DFT results

[HSE06 on r2SCAN geometries] amorphous form of InGaZnO4, O atom (bonded to 3 In and 1 Zn at 2.07 to 2.18 Å), quenched structure 2, no defects (remark: such values missed their lab check; a learned potential made the glass): ¹⁷O quadrupole coupling C_Q (eQV_zz/h) = 2.30 MHz